DFT results

formula; space group; theory; remark; highest Γ-point phonon frequency [1/cm]
Sb₂CS; R3m, rhombohedral; PET-MAD-S 1.6 (machine-learned potential); without LO-TO splitting; 543
Tl₂SbBi; P4̄m2, tetragonal; SevenNet-l3i5 (machine-learned potential); without LO-TO splitting; 109
W2TaN3; P-6m2; SevenNet-l3i5 (machine-learned potential); without LO-TO splitting; 633
Pb₂TiSnO₆; P4/mmm, tetragonal; MACE-MPA-0 (machine-learned potential); without LO-TO splitting; 704